TaSnSe4 (P-3m1), Nb substituting for Ta, 1 in 4 / PBE+D3(BJ) / substitutional energy -0.13 eV
Ta2NbC3 (C2/m), Ti substituting for Nb, 1 in 5 / PET-MAD-S 1.6 (machine-learned potential) / substitutional energy -0.96 eV